1. InGaZnO4 in a low-density amorphous state at 5.53 g/cm³, Ga atom (bonded to 4 O at 1.82 to 1.90 Å) (the lower in coupling of 2 such), pristine structure from quench run 7: HSE06 on r2SCAN geometries (remark: such values missed their lab check; a learned potential made the glass) ⁷¹Ga NMR quadrupolar coupling parameter C_Q -19.2 MHz